## a single Mo adatom on Ru(0001) with Ge in a quarter of its top layer
DFT-PBEsol results
remark: not checked against measurements; the added element's arrangement is assumed
minimum activation energy for surface diffusion by hopping: 0.609 eV
energy barrier for the exchange mechanism with a surface atom: 1.047 eV

## Ru monomer on a monolayer of Zn strained pseudomorphically to Cu(100)
r²SCAN+rVV10 results
remark: not checked against measurements; the adatom is metastable, as it's lower once it enters or rearranges the surface; the adatom is partly embedded, or the surface buckles under it; functionals disagree on its spin; the added element's arrangement is assumed
minimum activation energy for surface diffusion by hopping: 0.631 eV
energy barrier for the exchange mechanism with a surface atom: 0.635 eV

## a single Ru adatom on one layer of pseudomorphic Ru on Mo(110)
RPBE results
remark: not checked against measurements; a lower route may have been missed; it may sink or react before it hops; probably depends on the cell's size; the added element's arrangement is assumed
minimum activation energy for surface diffusion by hopping: 1.106 eV
hopping barrier in the direction with the second-lowest diffusion barrier: 1.108 eV
energy barrier for the exchange mechanism with a surface atom: 0.263 eV

## single iridium adatom on cobalt (0001) subjected to 1.5% in-plane biaxial compression
RPBE results
remark: not checked against measurements
minimum activation energy for surface diffusion by hopping: 0.141 eV